Computed values

| Crystal | Space group | System | Functional | Remark | Substitutional energy [eV] |
|---|---|---|---|---|---|
| ordered In0.75Al0.25As0.25Sb0.75 | P3m1 | Zn atom occupying an Al lattice site (ZnAl), 1 of 4 replaced | DFT-LDA | doubtful: it includes the strain energy of another functional's geometry | 0.47 |
| Rb2KRhCl6 | P-3m1 | S substituting for Cl, 1 in 18 | HSE | - | 2.34 |
| KLaSiSe4 | P21 | Bi atom occupying a Si lattice site (BiSi), 1 of 4 replaced | r²SCAN+rVV10 | doubtful: it includes the strain energy of another functional's geometry | 2.66 |
| MnRuCoGa | F-43m | Al atom occupying a Ga lattice site (AlGa), 1 of 8 replaced | GGA-PBEsol | - | -0.49 |
| ZnIn2SSe3 | P1 | Br atom occupying a Se lattice site (BrSe) (site 2 of 3), 1 of 15 replaced | PET-OMat-S (machine-learned potential) | - | -0.12 |
| D022 VAl3 | I4/mmm | Ga atom occupying an Al lattice site (Ga(Al)) (site 1 of 2), 1 of 27 replaced | BEEF-vdW | - | 0.17 |
| Ba2CuN2 | I4/mmm | K atom occupying a Ba lattice site (KBa), 1 of 10 replaced | r²SCAN | - | 2.15 |
| Sc4Os7Ge6 | Im-3m | Ta atom occupying a Sc lattice site (TaSc), 1 of 8 replaced | MACE-MPA-0 (machine-learned potential) | - | 0.86 |
| SC16 GaAs | - | Bi atom occupying a Ga lattice site (BiGa), 1 of 16 replaced | GGA-PBEsol | - | 1.08 |
| Y2FePt3Si4 | C222 | Ga atom occupying a Si lattice site (GaSi) (site 1 of 3), 1 of 12 replaced | GGA-PBEsol | - | 0.21 |
| MgY2Rh | P4/mmm | In atom occupying a Mg lattice site (InMg), 1 of 8 replaced | GGA-PBEsol | - | -1.07 |
| Ti2GaC | R3m | N substituting for C, 1 in 7 | r²SCAN | - | -1.99 |
| Mo5B2P | Fmmm | S atom occupying a P lattice site (SP), 1 of 4 replaced | MACE-MPA-0 (machine-learned potential) | - | 1.30 |
| Hg3Se2Te | Pmm2 | As atom occupying a Te lattice site (AsTe), 1 of 4 replaced | GGA-PBEsol | - | 0.87 |
| ordered MgSiP1.5As0.5 | C2 | Bi atom occupying an As lattice site (BiAs), 1 of 8 replaced | GGA-PBEsol | - | 1.29 |
| stannite-type Cu2ZnGeTe4 | - | Ni atom occupying a Ge lattice site (NiGe), 1 of 4 replaced | HSE | doubtful: it includes the strain energy of another functional's geometry | 1.24 |
| CaMo2O4 | Imma | W atom occupying a Mo lattice site (WMo), 1 of 8 replaced | r²SCAN+rVV10 | - | 0.86 |
| chalcopyrite MgSiAs2 | - | Cu atom occupying a Si lattice site (CuSi), 1 of 10 replaced | MACE-MPA-0 (machine-learned potential) | - | 1.47 |
| tetragonal zircon BiVO4 | - | Cd atom occupying a Bi lattice site (Cd(Bi)), 1 of 6 replaced | GGA-PBEsol | - | 2.56 |
| Cu2ZnO4 | R3m | Al atom occupying a Zn lattice site (AlZn) (6-fold site), 1 of 4 replaced | GGA-PBEsol | - | -5.14 |
| SiSTe | P-1 | Sb atom occupying a Si lattice site (SbSi), 1 of 12 replaced | PET-OMat-S (machine-learned potential) | doubtful: it includes the strain energy of another functional's geometry | 1.56 |
| ScAuGa | P-6m2 | Hg atom occupying a Ga lattice site (HgGa), 1 of 12 replaced | HSE | doubtful | 0.90 |
| Hf4MoGe3 | C2/c | Zn atom occupying a Ge lattice site (ZnGe) (next to 2 Ge and 8 Hf), 1 of 12 replaced | vdW-DF3-opt1 | doubtful: it includes the strain energy of another functional's geometry | 0.99 |
| Ga2Se5 | I4/m | Sn atom occupying a Ga lattice site (SnGa), 1 of 8 replaced | r²SCAN | - | 1.60 |
| normal spinel MgAl2O4 | - | Mo atom occupying a Mg lattice site (MoMg), 1 of 8 replaced | r²SCAN | doubtful | 7.72 |
| Ta3GaC | Cmcm | Mo atom occupying a Ta lattice site (MoTa) (15-fold site), 1 of 18 replaced | GAM | doubtful: it includes the strain energy of another functional's geometry | 0.56 |
| In4NPAs2 | Pmm2 | Al atom occupying an In lattice site (AlIn) (next to 1 N), 1 of 16 replaced | HSE | doubtful: it includes the strain energy of another functional's geometry | -1.10 |
| C15 TiCo2 | Fd-3m | Ba substituting for Ti, 1 in 8 | SevenNet-l3i5 (machine-learned potential) | - | 3.69 |
| MoAl5 | R-3c | Li substituting for Mo, 1 in 8 | MACE-MPA-0 (machine-learned potential) | - | 1.92 |
| Sc2Ir6B | Fm-3m | Ti atom occupying a Sc lattice site (TiSc), 1 of 8 replaced | PET-OMAD-S (machine-learned potential) | - | 0.05 |
| Ti2NbRuAl4 | Pmmm | Ta atom occupying a Nb lattice site (TaNb), 1 of 4 replaced | HSE | doubtful: it includes the strain energy of another functional's geometry | 0.25 |
| SrNiSiN | P4/nmm | O atom occupying a N lattice site (ON), 1 of 8 replaced | GAM | doubtful: it includes the strain energy of another functional's geometry | -3.21 |